First-principles data

Ni_3 on hydroxylated monoclinic HfO₂(1̄11) (2.3 terminal, 2.3 bridging OH per nm²), lowest-energy isomer identified, without surface reaction by r2SCAN+rVV10 (remark: this method missed its lab check; rests on an intact structure that is metastable against reacting with the surface) → average adatom–adatom binding energy per atom of the cluster, isolated-adatom reference (positive = attractive) 0.22 eV, energy to remove one atom from the cluster as an isolated adatom 0.56 eV, formation energy per atom relative to the bulk metal 1.87 eV, E_b = (E_slab + n E_atom − E_cluster/slab)/n 2.97 eV
second transition state in the aqueous cleavage of the Ge-Ge bond of GeH(OH)2-GeH3 (a cluster model of germanium) by F⁻ with NH4⁺, 3 further explicit waters, etchant at 1 mol/L, its parts already together, direct path with no adduct; at this point: H transfer by ωB97M-V/SMD//B3LYP-D4 → charge of the central Ge in Knizia's intrinsic atomic orbital scheme 1.50 e, leaving Ge atom charge (IAO) -0.09 e
aluminum (No. 225), random distribution of Ag on the Al sublattice, concentration of 2.9 per 100 host sites by LDA on PBEsol geometries → Fermi-level DOS per atom 0.41 states/(eV atom)
otherwise clean Ge(111)2×2 with adatoms, reaction Br* + H* → HBr(g) (recombinative desorption) at an adatom and the nearest rest atom (Ge-Br and Sn-H), 1.66 nm² supercell by HSE06-D3(BJ)//r2SCAN+rVV10 (remark: r2SCAN+rVV10 missed its lab check on barriers) → activation energy barrier (E_a) 1.13 eV, barrier for the back reaction of the adsorbed products 0.16 eV, energetic span of the reaction path, desorption included (largest rise from any state to a later one) 1.30 eV
chd* → cyclo[CH₂CHCHCHCHCH]* + H* on Rh(111) with 9.9 F nm⁻² preadsorbed, 1.01 nm² cell, chd: 1,3-cyclohexadiene by harmonic transition-state theory on r2SCAN+rVV10//rev-vdW-DF2 (remark: the same calculation in rev-vdW-DF2 missed its lab check on clean surfaces' barriers; any barrier to entering the layer is left out; the slab's lower magnetic state isn't used; may be too fast, as any rise to the separated fragments isn't counted) → log10(reaction probability per collision from the gas) at 300 °C, site blocking by the layer ignored 0.0
Ag substituting for Cu at the Σ5 (310)[001] symmetric tilt grain boundary in θ-CuAl2, most stable site, one solute atom per 0.91 nm² by DFT-r2SCAN → r_min(Ag–Cu) measured from the solute 2.46 angstrom, r_min(Ag–Al) measured from the solute 2.62 angstrom, Bader charge on the Ag solute atom -2.08 e, volume of the Voronoi polyhedron around the Ag solute 13.8 Å3
(NH₂ + H)/Si(100)-(2×1) at one pair per dimer with all NH₂ along the same edge of the row, reaction N-H* + SiH3(NiPr2) → N-SiH3* + HNiPr2 (first ligand exchange), cell area 1.18 nm² by r2SCAN+rVV10 → Si–N interatomic distance for the new bond in the product structure 1.72 angstrom
adsorbate-free Co(0001), Si atom (in ClHSi; bonded to H and Cl, and to 3 Co of the surface) of reacted SiH3Cl (split into ClH2Si (on Co) and H (on Co)), adsorbed at an areal density of 1.19/nm² by RPBE ΔSCF on r2SCAN+rVV10 geometries (remark: its lab check passed, but had no case like this; other products may be lower) → BE(Si 2p3/2) relative to the Fermi edge with single-line experimental calibration 100.31 eV
hydroxylated α-Al₂O₃(0001) slab bearing 15.3 bridging OH per square nanometer of surface, band of the O-H stretch of weakly hydrogen-bonded OH bonded to two Al (one mode per cell) at the reacting site after the step O-SiMe3* + TiCl4 → O-TiCl3* + SiMe3Cl (earlier: SiMe3(NMe2) binds at O-H and loses NMe2 as HNMe2), 1.4 nm² surface cell by rev-vdW-DF2 (remark: not checked against measurements; the product may have lower forms) → I_IR per cell (E ⊥ surface) 51 km/mol
4H-SiC (P63mc), Au on Si's site, 4H polytype, charge 0, spin 3/2, on the hexagonal site of Si, about C3v symmetry, nucleus: Si with 4 C at 1.86 to 1.88 Å, 3.11 Å from the atom with the most spin, mean of 3 alike by DD-PBE0 on HSE06 geometries (remark: the isotropic part lacks core polarization) → isotropic HFCC of ²⁹Si 2.46 MHz, ²⁹Si dipolar hyperfine coupling T (A∥ = a_iso + 2T) -0.29 MHz
reaction Ni(tmeda)Cl* + AlH3Cl* → NiH(tmeda)Cl* + AlH2Cl* on Al-terminated NiAl(100), tmeda: tetramethylethylenediamine by r2SCAN+rVV10//rev-vdW-DF2 (remark: the same calculation in rev-vdW-DF2 missed its lab check) → ΔE‡ from the separately adsorbed reactants 0.03 eV
layered hexagonal (held flat) ZnO with Ca on 25% of the cation sites, clamped to the wurtzite phase's (0001) plane at +1% biaxial strain, one quasi-random Zn36Ca12O48 cell by r2SCAN+rVV10 (remark: the same calculation in HSE06 missed its lab check) → theoretical bandgap (counting any defect levels) 2.2 eV